{"compound": "PtPdTe3S", "system": "sheet", "method": "rVV10", "remark": "doubtful", "WF [eV]": 4.5}
{"compound": "BaCaPt", "space_group": "P4/nmm", "system": "(100) face, 4.7 Å thick film", "method": "optPBE-vdW", "WF [eV]": 2.5}